Simulation summary

1. SiSSe in C2/m, no. 12, biaxially strained by -4.5% in the (001) plane: HSE06+D3 frequency of the lowest Γ-point optical mode (negative values denote imaginary frequencies) 53.46 cm^-1
2. In4As2PSb in I-4: DFT (r2SCAN) frequency of the lowest Γ-point optical mode (negative values denote imaginary frequencies) 52.20 cm^-1
3. SnPt₂Se₆ in R3̄, no. 148: HISS theoretical Eg 1.11 eV
4. SrCaAuSb in F4̄3m, no. 216: hybrid DFT (HSE06) bulk elastic modulus 43 GPa
5. YScIn₂N₄ in P4/mmm, no. 123, (001) in-plane biaxial strain of +3.6%, no out-of-plane cell relaxation: MS-PBEl strain energy Es 34.05 meV per atom, average in-plane stress (tensile positive) 11.49 GPa
6. Cs₂AlCl₅ in P4/mmm, no. 123: PBEsol+D3(BJ) elastic modulus C33 57.50 GPa, elastic modulus C44 14.70 GPa, isotropic Poisson ratio (VRH) 0.233, speed of sound (longitudinal, polycrystalline) 3.270 km/s, isotropic aggregate VS 1.929 km/s, θD from the mean sound velocity 205.7 K
7. SrMn2C2 in I4/mmm: DFT (r2SCAN) formation energy from the elements -0.13 eV atom⁻¹
8. ordered Hg₀.₅Zn₀.₅Se in Pmc2₁, no. 26: DFT (PBEsol) cell volume per atom 25.4 Å^3/atom